Computed values

formula  space group  functional  result
Sc3HfTi2N6  C2/m  r2SCAN  wavelength of the dip in reflectivity 570 nm; dip reflectivity R_dip 12 %
In2Ir3V  P4/mmm  r2SCAN  mean atoms-in-molecules (AIM) basin volume for V 8.7 Å3; mean atoms-in-molecules (AIM) basin volume for Ir 19.3 Å3; mean atoms-in-molecules (AIM) basin volume for In 14.1 Å3
CaGe3S4  Cmcm  HSE06  calculated band gap 1.08 eV
Sr2CuAu3Ge4  P-4m2  r2SCAN  CIELAB lightness 75; CIELAB a* (+ red, − green) 8; CIELAB b* 12; C* 14
C2H18F6N8O2Si  P-1  r2SCAN+rVV10 shifted to the HSE06 gap  direct-transition absorption onset at α = 1 × 10⁴ cm⁻¹ 7.17 eV; calculated absorption onset relative to the band gap 0.34 eV; direct-transition absorption onset at α = 10 × 10⁴ cm⁻¹ 7.38 eV; α_direct at λ = 589 nm 0.00 per μm; η_max of an ideal 0.5 μm thick solar cell (direct transitions only) 0.0 %
AlScZr2  I4/mmm  r2SCAN  real relative permittivity (n² − k²) at 633 nm -3.3; dielectric loss factor ε″ at 633 nm wavelength 26
BaCsSb  P4/nmm  r2SCAN+rVV10  splitting of the top two valence bands 0.00 eV
BaCaGe4  Immm  r2SCAN  DOS(E_F) 0.37 per eV per atom
Ni5RhZn6  Cmmm  r2SCAN  DOS(E_F) 0.39 per eV per atom
Ag4STe2  C2/m  r2SCAN  n(Ag 4d) per atom summed over filled states 9.8; occupied Ag 4d band centre relative to E_F -4.44 eV; n(Te 5s) per atom summed over filled states 1.9; occupied Te 5s band centre relative to E_F -11.83 eV; n(Te 5p) per atom summed over filled states 4.4; occupied Te 5p band centre relative to E_F -3.39 eV
Ag3MnCr8S16  R3m  r2SCAN  mean atomic volume 18.6 Å³/atom
AgH4Na3  Pmn21  r2SCAN  mean atomic volume 14.9 Å³/atom
InS8Ta5  C2/m  r2SCAN  mean atoms-in-molecules (AIM) basin volume for In 26.2 Å3; mean atoms-in-molecules (AIM) basin volume for Ta 13.0 Å3; mean atoms-in-molecules (AIM) basin volume for S 21.7 Å3
GaGeLi3O5  Pna21  r2SCAN  energy above the ground-state hull 0.0 meV per atom; atomisation energy per atom 4.74 eV per atom; mass per unit volume 3.81 g/cm3
C3Hf8N4  C2/m  r2SCAN  Hf 5d contribution to N(E_F) in states per eV per Hf atom 0.26; C 2p contribution to N(E_F) in states per eV per C atom 0.086; N 2p contribution to N(E_F) in states per eV per N atom 0.060
AsBa4I2Sb  P2/m  r2SCAN+rVV10  effective mass of holes in the b direction 0.61 m_0; [101] hole mass 2.6 m_0